First-principles data

* lithium aluminum disulfide [P4̄m2, tetragonal], temperature: 300: Boltzmann equation in r²SCAN avg. lattice thermal conductivity (LTC) at 300 K with the r2SCAN meta-GGA 37.5 W/m·K, smallest eigenvalue of the κL tensor at 300 K (r2SCAN-BTE) 17.91 W/m·K, max/min LTC anisotropy at 300 K (DFT-r2SCAN + BTE) 2.64, mean phonon Γ/ω at 300 K (r2SCAN BTE) 0.65 %, proportion of κL due to wave-like phonon tunnelling at 300 K (Boltzmann equation, r2SCAN) 0.17 %
* KNaCaSiS₄ [P2₁, monoclinic], temperature: 300: Boltzmann equation in r²SCAN avg. lattice thermal conductivity (LTC) at 300 K with the r2SCAN meta-GGA 0.68 W/m·K, smallest eigenvalue of the κL tensor at 300 K (r2SCAN-BTE) 0.49 W/m·K, max/min LTC anisotropy at 300 K (DFT-r2SCAN + BTE) 1.74, mean phonon Γ/ω at 300 K (r2SCAN BTE) 5.30 %, proportion of κL due to wave-like phonon tunnelling at 300 K (Boltzmann equation, r2SCAN) 50.84 %